Computed values

At the HSE06 level, Ti2PdAg [P4/mmm] (remark: without LO-TO splitting) shows a top zone-centre optical mode of 231 cm⁻¹.